Calculated properties

BiSe$_{2}$(10$\bar{1}$)/CaZn$_{2}$P$_{2}$(0001) heterointerface by r2SCAN+rVV10 with HSE06 band edges -> valence offset (film less substrate) -0.893 eV, conduction offset (film less substrate) -1.45 eV
Re on an a-Al$_{2}$O$_{3}$ substrate by r²SCAN (remark: a learned potential made the glass; this method failed a lab check: effective work function on HfO₂) -> effective work function 4.35 eV
BiOI on MoS2 by r2SCAN+rVV10 -> binding energy 14.1 meV/Å², spacing 3.62 Å, interface dipole -0.0732 eV
β-Al$_{0.75}$In$_{0.25}$GaO$_{3}$–β-Al$_{0.75}$Ga$_{1.25}$O$_{3}$ heterointerface (substrate: β-Ga$_{2}$O$_{3}$(001)) by a dielectric-dependent hybrid+SOC (remark: this method failed a lab check: barrier for holes) -> hole barrier from the first layer into the second 0.0102 eV